The 121Sb Mössbauer resonance in ScSbSe₃ in P2₁/m, no. 11 was studied in r2SCAN+rVV10, where its Sb IS vs. InSb equals -6.56 mm/s, its quadrupolar coupling constant at the Sb nucleus equals 3.75 mm/s, its EFG Vzz (Sb) equals -8.56 ×10²¹ V/m² and its antimony electric field gradient (EFG) asymmetry parameter equals 0.04.